DFT results

Calculations on hafnium-site ruthenium in m-HfO2 (net spin 2 μB at charge 0 and 1 μB at charge -1) with HSE06 (remark: the host also self-traps holes; from an extrapolated curve; such barriers missed their lab check, and real ones can be far lower) yield a classical capture barrier from the configuration-coordinate curves (hole capture at charge -1) of 1.24 eV.